Task: estimate the DFT-HSE06 result for the (11-20) surface of NiSiP2 [P3m1] (5.2 Å film) (remark: doubtful: it includes the strain energy of another functional's geometry).
Answer: surface energy 0.89 J/m2